DFT results

- ordered PbS0.5Se0.5 (space group P4/mmm, no. 123): DFT (PBE) average volume per atom 28 Å³/atom
- ordered MnS0.5Te0.5 (space group R3m, no. 160): PW91 electronic DOS in a window of about ±0.2 eV centered on the Fermi energy 0.545 states/eV per atom, Fermi-surface average of v_F 1.793 10⁵ m/s, spin polarization near the Fermi level -48.39 %, largest local magnetic moment (spin contribution) 4.242 μB
- SnAs2S4 (space group Pnma, no. 62): PET-MAD-S 1.6 (machine-learned potential) bulk elastic modulus 16 GPa
- α-scandium, +2.25% (10-10) biaxial strain, out-of-plane dimension fixed: DFT (r2SCAN) lowest Γ-point phonon frequency excluding acoustic modes (imaginary reported as negative) 122.9 1/cm
- HfPtSi2 (space group Pmn21), -3% biaxial strain in the (100) plane: PET-OMat-S (machine-learned potential) strain energy 17.99 meV per atom, half-trace of the in-plane stress tensor (compression negative) -6.252 GPa
- Cr4GaAlB4 (space group Cmmm, no. 65): DFT (PBEsol) theoretical energy gap 0.0 eV
- ordered In0.75Al0.25N (space group Pm, no. 6), -1.5% uniaxial strain parallel to [010]: DFT (PBE) unit cell dimension a 5.618 Å, b-axis length 3.393 Å, c-axis lattice parameter 6.043 Å, density 6.162 g/cm³, average nearest-neighbor distance 2.034 Å, minimum distance from In to its nearest neighbors 2.128 Å
- TlInNP (space group R3m, no. 160): DFT (PBE) (remark: doubtful) Fermi-surface average of v_F 3.880 10⁵ m/s